| formula | case | theory | remark | result |
|---|---|---|---|---|
| gas-phase dissociative ionization e⁻ + ZnEt(nPr) → Zn(nPr) + C2H5⁺ + 2 e⁻ | - | ωB97M-V//ωB97X-D3(BJ) | not checked against measurements | 0 K thermochemical limit for the reaction 10.81 eV |
| amorphous multicomponent oxide with In, Ga and Zn cations in a mole ratio of 2:1:2 | In atom (bonded to 5 O at 2.03 to 2.28 Å), pristine structure from quench run 4 | r2SCAN with semicore states | such values missed their lab check, which had only other elements; a learned potential made the glass | nuclear quadrupole interaction constant C_Q(¹¹⁵In) -396 MHz |
| amorphous In-Zn-O with In:Zn = 5:1 | In atom (neighbours O at 2.03, 2.15, 2.16, 2.31 and 2.36 Å; H at 1.82 Å; nearest metal Zn at 2.98 Å; 1.82 Å from the defect) at interstitial H (charge -1; as H on metal; nearest metals In at 1.8 Å, In at 2.6 Å, In at 2.7 Å, In at 3.0 Å and In at 3.1 Å) | LAK ΔSCF on r2SCAN geometries | not checked against measurements; a learned potential made the glass; usually not the lowest form at this charge; without the cell's charged background, about 0.2 eV higher per unit of positive charge | In 3d BE shift vs. mean In BE of the defect-free film -0.60 eV |
| amorphous HfO2 with 6.7 OH/nm² | inhibitor layer of pivalic acid (bound by tBuCOOH + OH* → C5H9O2* + H2O), surface cell area 1.19 nm², 0.8 molecules nm⁻² | r2SCAN+rVV10 | one patch of a glass that a learned potential made | mean carbon-hafnium bond length to the surface 2.63 Å; mean oxygen-hafnium bond length to the surface 2.26 Å; mean Bader charge of the largest adsorbed fragment of a molecule -0.74 e; Δμ_z of the cell relative to the uninhibited surface, with z along the outward normal and positive meaning positive end outward 0.32 e Å |